First-principles data

When NH3-promoted aqueous hydrolysis of the Si–H bond in a SiH(SiH3)2-H cluster representing silicon (associative pathway, 3 additional explicit waters, etchant concentration 1 mol/L) is calculated with ωB97M-V/SMD//B3LYP-D4 (remark: this method missed its lab check), the ΔEel(separated reactants → reactant complex) is -22.5 kJ/mol, the ΔEel(separated reactants → TS1, Si–O formation + H transfer) is 15.7 kJ/mol, the electronic energy change on forming the intermediate adduct from the isolated reactants is 10.8 kJ/mol, the TS2 electronic energy referenced to the free reactants (Si-H bond-breaking and H-transfer step) is 48.0 kJ/mol and the electronic energy of the product complex relative to the isolated reactants is -52.6 kJ/mol.
We ran DFT (LDA) on Mg-substituted m-phase Hf0.5Zr0.5O2 (P21/c) with a Mg cation fraction of 3.12% and a compensating O-vacancy fraction of 1.56% (epitaxially strained to the (001) plane of the polar phase at +1% biaxial strain, in its own lowest-energy orientation, single Zr16Hf15MgO63 SQS) (remark: not checked against measurements) and found that its orientationally averaged static dielectric constant, clamped cell is 18.7, its out-of-plane static dielectric constant (constant strain, long axis parallel to the film normal, twofold axis perpendicular to it) is 15.5, its mean optical dielectric constant is 5.08, its smallest eigenvalue of the static εr tensor at zero strain change is 15.3, its ε2^S (static, ε1^S ≤ ε2^S ≤ ε3^S, principal values) is 20.1 and its ε_max^S (static, largest principal value) is 20.8.
When an O atom (bonded to 1 In, 1 Ga and 1 Zn; 3.41 Å from the defect) at interstitial H (charge -1; as a hydroxyl; nearest metals Zn at 2.4 Å, Zn at 2.5 Å, Ga at 2.5 Å, Zn at 2.9 Å and Zn at 3.1 Å) in amorphous InGaZnO4 cooled from the melt at 270 K/ps is calculated with LAK on r²SCAN geometries (remark: such values missed their lab check; a learned potential made the glass; metals trap two of the electrons, and in HSE06 such forms are almost never as stable as charge +1), the nuclear quadrupole coupling constant C_Q of ¹⁷O is 4.20 MHz.
We ran harmonic transition-state theory on rev-vdW-DF2 on the reaction Al(CH3)(Cp)* → Al(Cp)* + CH3* on Al/Ir-terminated IrAl(110) (remark: this method missed its lab check on barriers) and found that its log10 of the forward rate coefficient in s⁻¹ at 200 °C is -3.3, its log10 of the forward rate coefficient in s⁻¹ at 300 °C is -0.5, its log10 of the forward rate coefficient in s⁻¹ at 400 °C is 1.5 and its log10 of the reverse rate constant in s⁻¹ at 300 °C, per site at unit coverages is 2.1.
We ran r²SCAN on HSE06 geometries on a B–B defect pair (BC–BSi) in 4H-SiC (4H polytype, charge -1, spin 1/2, on the hexagonal site of Si and the quasi-cubic site of C, about Cs symmetry, nucleus: C with 4 Si at 1.88 to 1.91 Å, 3.14 Å from the atom with the most spin, mean of 2 alike) and found that its spin density integrated over the atom's Voronoi cell is 0.035 electrons.
We ran scalar-relativistic PBE0 on the Na–Mo pair (neutral atoms, isolated) (lowest state found, referenced to the free atoms) (remark: not checked against measurements) and found that its interatomic potential at 1.1 Å is 57.47 eV, its interatomic potential at 1.2 Å is 38.70 eV, its interatomic potential at 1.3 Å is 26.33 eV, its interatomic potential at 1.4 Å is 18.02 eV, its interatomic potential at 1.5 Å is 12.58 eV and its interatomic potential at 1.6 Å is 8.848 eV.
When the gas-phase dissociative ionization e⁻ + FeI(CO) → Fe(CO)⁺ + I + 2 e⁻ is calculated with PBE0-D3(BJ)//ωB97X-D3(BJ) (remark: not checked against measurements), the thermodynamic energy threshold E_thr at 0 K is 10.39 eV.
We ran optB88-vdW//rev-vdW-DF2 on Al-terminated Al3Ti(110) with an adlayer of Ti atoms (A = 1.4 nm²) (remark: not checked against measurements; lies above a mixture of thinner and denser layers in rev-vdW-DF2; the program warned about an electronic state) and found that its mean formation energy per adsorbate at 2.9 per nm², against Ti(s) is 0.51 eV, its mean formation energy per adsorbate at 4.3 per nm², against Ti(s) is 0.54 eV, its mean formation energy per adsorbate at 11.4 per nm², against Ti(s) is 0.35 eV, its mean formation energy per adsorbate at 12.9 per nm², against Ti(s) is 0.33 eV and its mean formation energy per adsorbate at 15.7 per nm², against Ti(s) is 0.30 eV.
We ran r²SCAN+rVV10 on wurtzite AlN with 8.33% Zn and 8.33% Ti on the cation sublattice ((0001) film, +2% biaxial strain, one Al40Zn4Ti4N48 SQS) (remark: this method missed its lab check) and found that its kt² is 14.4 %.
When a substitutional Fe impurity at the Ga site (FeGa) in wurtzite GaN (P63mc, no. 186) (charge 0, spin 5/2, about C3v symmetry, nucleus: Ga with 4 N at 1.95 to 1.96 Å, 5.19 Å from the atom with the most spin) is calculated with DD-PBE0 on HSE06 geometries (remark: the isotropic part lacks core polarization), the isotropic hf interaction constant a of ⁶⁹Ga is -0.73 MHz and the ⁶⁹Ga anisotropic hyperfine parameter b (A∥ = a + 2b) is 0.13 MHz.
When Cd on Zn's site in wurtzite ZnO (P63mc) is calculated with r²SCAN with HSE06 band edges, the only stable charge state q is 0.00 e.
When the reaction Si-O + NH3 → Si-NH2 + H-O of one molecule with one Si-O bond in fluorinated silicate glass (SiOF) containing 7 at.% F (Si36F8O68 cell) (at one 1.63 Å bond picked for a low transition state and for a low product, with the attacked Si bonded to 4 O, and the leaving O to 2 Si at an angle of 123° to the bond, before the molecule comes) is calculated with r²SCAN+rVV10 (remark: the glass is a bond-switching model), the net charge on the attacked Si by Bader partitioning is 3.26 e and the net Bader charge on the departing O is -1.63 e.
When an N atom (in C4H12NSi; bonded to H, C and Si; accepting an H bond from O) of the adsorbed product of the step O-H* + SiH2(NHtBu)2 → O-SiH2(NHtBu)* + tBuNH2 on hydroxylated α-Al2O3(0001), with 15.3 bridging OH per nm² (coverage 0.73 per nm²) is calculated with r²SCAN ΔSCF on r²SCAN+rVV10 geometries (remark: not checked against measurements; the product may have lower forms), the core-level N 1s binding-energy shift (relative to N bonded to H, C and Si in gaseous SiH2(NHtBu)2) is -0.86 eV, the initial-state part of the N 1s shift (relative to N bonded to H, C and Si in gaseous SiH2(NHtBu)2) is -0.04 eV and the final-state (screening) part of the N 1s shift (relative to N bonded to H, C and Si in gaseous SiH2(NHtBu)2) is -0.82 eV.
When ordinary oxygen site in the vicinity of the interface of amorphous Al2O3 on amorphous InGa3Zn2O8 (6.3 Å into the amorphous InGa3Zn2O8 from interface 1, total charge +1, reaction: O-H → H on another O, sought towards the channel's middle) is calculated with DFT-r2SCAN (remark: one path at one site in one model; not checked against measurements), the Ea (forward) is 0.73 eV, the barrier height for the reverse reaction is 0.54 eV and the reaction energy ΔEr (EFS − EIS) is 0.19 eV.
We ran DFT-r2SCAN on a N–N defect pair (NO–NO) in sinoite (Si2N2O) (charge +2, C1 but nearly Cs symmetry, atom: the other of the defect's two N, with 1 N and 2 Si as neighbours) and found that its on-site force constant along the stiffest axis (all other atoms fixed) is 54.0 eV/Å², its intermediate principal value of the onsite force-constant tensor Φii (all other atoms clamped) is 27.9 eV/Å² and its smallest eigenvalue of the on-site force-constant matrix with all other atoms held fixed is 10.9 eV/Å².
We ran DFT-r2SCAN on a free-standing 1.71 nm thick (0001) film of Ru (P63/mmc) (8 atomic layers) (remark: this method missed its lab check on elements' work functions) and found that its work function Φ is 4.99 eV.
We ran PBE0-D3(BJ) on the gas-phase reaction TaF4(NiPr2) → TaF4(NHiPr) + propene and found that its absolute wavenumber of the transition state's imaginary normal mode is 814 cm^-1, its internuclear distance of the partially broken C-H bond in the activated complex is 1.188 Å, its internuclear distance of the partially broken N-C bond in the activated complex is 2.646 Å and its forming N-H bond length in the transition state is 1.774 Å.
We ran scalar-relativistic MP2 on an isolated pair of neutral Sr and Tc atoms (lowest electronic state found, relative to the separate atoms) (remark: not checked against measurements) and found that its interatomic potential at 0.45 Å is 3384.5 eV, its interatomic potential at 0.5 Å is 2416.8 eV, its interatomic potential at 0.6 Å is 1337.2 eV, its interatomic potential at 0.7 Å is 802.6 eV, its interatomic potential at 0.8 Å is 498.3 eV and its interatomic potential at 0.9 Å is 309.4 eV.
We ran RPBE//r²SCAN+rVV10 on m-HfO2(001) with 7.6 bridging OH nm⁻², after Cl substitution of 7.6 OH nm⁻² (cell area 1.05 nm²) and found that its change in the vacuum level from the unmodified surface, with potentials aligned deep in the slab is 0.92 eV.
We ran rev-vdW-DF2//r²SCAN+rVV10 on the reaction Ru(tmm)(CO)3 → Ru(tmm)(CO)2* + CO* (Ru(tmm)(CO)3 = tricarbonyl(trimethylenemethane)ruthenium) at a full inhibitor layer of benzenethiol (bound by PhSH → C6H5S* + ½ H2; 2.8 per nm²), less one molecule per cell, on bare TiN(100) (1.78 nm² cell) (remark: not checked against measurements) and found that its reaction energy to the adsorbed products, relative to the separated reactants is -0.63 eV.
We ran LAK on r²SCAN geometries on the nearest metal to an H on metal at an O vacancy holding one H (charge +1) in amorphous In-Ga-Zn oxide (In:Ga:Zn = 2:1:2) (remark: such values missed their lab check; a learned potential made the glass) and found that its mean absolute ⁷¹Ga NQCC (C_Q) across 6 sites where that atom is Ga is 16.0 MHz, its minimum magnitude of C_Q(⁷¹Ga) over 6 such Ga sites is 6.8 MHz, its largest magnitude of the ⁷¹Ga quadrupole coupling constant C_Q over 6 sites where the metal is Ga is 26.0 MHz and its 1σ site-to-site scatter of the unsigned ⁷¹Ga quadrupole coupling C_Q (e²qQ/h) for 6 sites where the atom in question is Ga is 6.6 MHz.
We ran r²SCAN+rVV10 on the reaction Si-O + H2O → Si-OH + H-O of one molecule with one Si-O bond in carbon-doped oxide (SiCOH) with one CH3 for every three Si (amorphous Si30C10O55H30 model) (transition structure for scission of a representative 1.62 Å bond in a 132° Si–O–Si bridge, target Si bound to 4 O, departing O to 2 Si) (remark: the glass is a bond-switching model) and found that its partial-Hessian imaginary frequency (remaining host atoms fixed) is 245 cm^-1, its distance of the departing oxygen atom from the attacked silicon atom is 1.86 Å, its distance of the molecule's oxygen atom from the attacked silicon atom is 1.82 Å, its separation of the migrating hydrogen from the molecule-derived oxygen is 1.47 Å and its O(leaving)–H(transferred) distance is 1.05 Å.
When a Si atom (in C2H6Si; bonded to 2 C, and to O of the surface) of the adsorbed product of the step O-SiMe2(NMe2)* + H → O-SiMe2* + HNMe2 (earlier: SiMe2(NMe2)2 binds at O-H and loses NMe2 as HNMe2) on α-cristobalite SiO2(101) slab with single (Q3) silanols at a coverage of 4.9 nm⁻² (surface coverage 0.61 nm⁻²) is calculated with PBEsol ΔSCF on r²SCAN+rVV10 geometries (remark: not checked against measurements; the product may have lower forms), the Si 2p3/2 core-electron binding energy shift (ΔCEBE) relative to Si attached to 2 N and 2 C in gaseous (Me2N)2SiMe2 is 1.05 eV.
When a substitutional C impurity at the Al site (CAl) in zinc blende AlP (F-43m, no. 216) (charge state +1) is calculated with PBEsol (partly with r²SCAN force constants) + T-matrix (remark: not checked against measurements; the defect's scattering is probably a little low; a weak resonance can come from the cell's size), the resonant frequency of phonon–defect scattering is 6.1 THz.